Simulation summary

At the GGA-PBE level, intermetallic MnFe2 (Cmmm) (+0.5% biaxial strain in the (001) plane) shows an average DOS within approximately ±0.2 eV of the Fermi level of 1.128 states/eV per atom, a spin polarization near the Fermi level of 49.71 %, a max. atomic spin moment m_s of 2.274 μB, a strain-induced change in total energy of 0.687 meV/atom and an average in-plane stress (tensile positive) of 1.993 GPa. According to PBE+D3(BJ), InAuAsBr (P3m1) (on the lattice of AuInAsI) has an average DOS within approximately ±0.2 eV of the Fermi level of 0.589 states/eV per atom and an avg. Fermi velocity v_F of 3.110 10⁵ m/s.